Compound  Space group  Case  Theory  Remark  Result
Zn3CdS4  Amm2, No. 38  (001) plane strained biaxially by +0.8%  DFT-LDA  -  V/N 20.0 A^3/atom
ZrLi2Cl6  R-3, No. 148  -  r²SCAN+D3(BJ)-ATM  -  ε(0) 7.8
rhombohedral Al4C3  R-3m  +1% uniaxial strain along [11-20]  GW (G0W0 from HSE06)  -  calculated direct band gap 3.007 eV
Bi2In2S5  P-3m1, No. 164  -  vdW-DF-C09  -  calculated energy band gap 0.00 eV
Sn3Mg3S2Se4  P-3m1, No. 164  -  r²SCAN  -  N(E) within ~0.4 eV of E_F 0.099 states/eV per atom
Ga2AlK3O6  C2/m, No. 12  -  r²SCAN  without LO-TO splitting  top zone-centre optical mode 586 cm-1
Ga2Ag2Te3S  C2, No. 5  -  DFT-LDA  doubtful: the gap is so narrow that the bands may be inverted  directional harmonic mean hole mass ⟨1/m_h*⟩⁻¹ 0.090 m_e
MgRu2Al3  P4/mmm  -  GGA-PBEsol  -  V/N 14.7 A^3/atom
Al2CuNiPt  Cm, No. 8  -  r²SCAN+rVV10  -  N(E) within ~0.4 eV of E_F 0.434 states/eV per atom
Pt2CoTi3Ge3  R32, No. 155  -  PET-OMat-S (machine-learned potential)  -  bulk modulus B_0 162 GPa
WC-type ZrS  P-6m2, No. 187  (10-10) plane strained biaxially by -2%  GGA-PBEsol  -  N(E) within ~0.2 eV of E_F 0.135 states/eV per atom; total energy per atom referenced to zero strain 12.71 meV per atom; average in-plane stress (σ_xx + σ_yy)/2 (tensile > 0) -6.012 GPa
PbSn2Si  I-42d, No. 122  -  HSE  -  V/N 32.0 A^3/atom